| Compound | Symmetry | Case | Theory | Result | expt. |
|---|---|---|---|---|---|
| Pd$_2$Pb | P6$_3$/mmc, #194 | ε$_{biax}$ = -1% in the (0001) plane | DFT-r2SCAN | strain along the (0001) plane normal 0.841 % | - |
| Rb$_3$SbF$_6$ | R3, #146 | ε$_{biax}$ = -2% in the (0001) plane | DFT-HSE06 | calculated energy band gap 5.60 eV | - |
| Cs$_3$Rb$_2$CuSbP | R3m, #160 | - | DFT-r2SCAN | harmonic average of the effective mass of holes over crystal directions 1.190 m0 | - |
| MgS | P63mc | started as P63mc | DFT-r2SCAN | softest optical mode frequency at q = 0 (negative if unstable) 65.42 cm⁻¹; ⟨ε$_∞$⟩ 3.760; mean long-wavelength refractive index 1.939; n$_e$ − n$_o$ 0.011 | MgS (Fm-3m): refractive index = 2.268 (at 589 nm, 298 K); MgS (rock salt, Fm-3m): electronic permittivity = 5.1 |
| SbGaS$_2$Se | Cm, #8 | - | PET-OMat-S (machine-learned potential) | softest optical mode frequency at q = 0 (negative if unstable) 48.18 cm⁻¹ | - |
| PdNiF$_6$ | R$\bar{3}$, #148 | spin-parallel state | DFT (LDA) | calculated energy band gap 0.50 eV | - |
| Hg4P6N12S | I-43m | - | DFT-PBEsol | average volume per atom 13.5 Å³ per atom | - |
| TaNb$_6$WC$_4$ | P3m1, #156 | ε$_{biax}$ = +1% in the (0001) plane, all other strains zero | r2SCAN+SOC | near-Fermi-level density of states (DOS, window half-width ≈ 0.4 eV) 0.383 states/eV per atom | - |
| ZrRu$_5$Si$_4$ | P4/mmm, #123 | +1.12% [001]/[100] shear strain | DFT-r2SCAN | near-Fermi-level density of states (DOS, window half-width ≈ 0.2 eV) 0.361 states/eV per atom; ΔE vs. the undeformed cell 0.048 meV per atom; σ$_{shear}$ 0.239 GPa | - |
| MnFe4Pt2Ni | P2/m | Pmmm order | DFT-r2SCAN | cell parameter a 3.742 angstrom; b 7.391 angstrom; lattice parameter c 3.808 angstrom; density 11.46 g/cm³; average nearest-neighbor distance ⟨d$_{NN}$⟩ 2.597 angstrom | - |
| Sc$_2$CF$_2$ | R$\bar{3}$m, #166 | +1.5% [11$\bar{2}$0]/[0001] shear strain | rev-vdW-DF2 | calculated E$_g$^dir 1.364 eV | - |
| MnWCo$_3$ | Cc, #9 | - | PET-OMat-S (machine-learned potential) | average volume per atom 12.0 Å³ per atom | - |
| Sc$_5$AgS$_8$ | F$\bar{4}$3m, #216 | - | DFT-PBEsol | E$_{form}$ -1.72 eV atom⁻¹ | - |
| Hf3Zr3PtSb2 | P-62m | - | HSE03+SOC | near-Fermi-level density of states (DOS, window half-width ≈ 0.2 eV) 0.486 states/eV per atom | - |
| Pb$_7$S$_3$Se$_3$Te | R3m, #160 | ε$_{biax}$ = +2% in the (0001) plane | SevenNet-0 (machine-learned potential) | ΔE vs. the undeformed cell 3.740 meV per atom; average of the two in-plane principal stresses (tension taken as positive) 0.997 GPa | - |
| BaBiCuS3 | Cmcm | - | mBEEF | calculated energy band gap 1.72 eV | - |
| Pt$_2$CuAgGa$_4$ | Pm, #6 | - | DFT-r2SCAN | near-Fermi-level density of states (DOS, window half-width ≈ 0.2 eV) 0.264 states/eV per atom | - |
| ZrTi$_2$MoZn$_2$ | Cmmm, #65 | - | LDA (VWN) | near-Fermi-level density of states (DOS, window half-width ≈ 0.2 eV) 0.896 states/eV per atom | - |
| Sr$_4$N$_4$ClF | C2, #5 | at the lattice parameters of Ba$_4$N$_4$ClF | SCAN+rVV10 | near-Fermi-level density of states (DOS, window half-width ≈ 0.2 eV) 0.450 states/eV per atom | - |
| CdZn$_2$SeTe$_2$ | P3m1, #156 | - | DFT-r2SCAN | bulk modulus B 49 GPa | - |
| TiSnTaSe$_6$ | P3m1, #156 | - | r2SCAN+rVV10 | density 6.441 g/cm³; average nearest-neighbor distance ⟨d$_{NN}$⟩ 2.616 angstrom; cell parameter a 3.628 angstrom; lattice parameter c 18.57 angstrom; ⟨d$_{NN}$⟩ (Sn site, 6-fold coordination) 2.661 angstrom | - |
| ZrAgSi | I4/mmm, #139 | - | MACE-MPA-0 (machine-learned potential) | single-crystal elastic constant C44 55.99 GPa; ν$_H$ 0.270; polycrystalline longitudinal elastic wave velocity v$_l$ 5.392 km/s; polycrystalline transverse sound velocity 3.026 km/s; Debye temperature (elastic) 383.3 K | - |
| Ni3In4Sn | P4mm | +2.25% uniaxial strain along [110], other dimensions held | DFT-r2SCAN | ΔE vs. the undeformed cell 3.337 meV per atom; uniaxial stress (+ tensile, − compressive) 2.596 GPa | - |
| MgCu$_2$O$_3$ | Pmmn, #59 | +1.5% [100]/[001] shear strain | DFT-PBEsol | near-Fermi-level density of states (DOS, window half-width ≈ 0.4 eV) 0.359 states/eV per atom; ΔE vs. the undeformed cell 0.370 meV per atom; σ$_{shear}$ 0.807 GPa | - |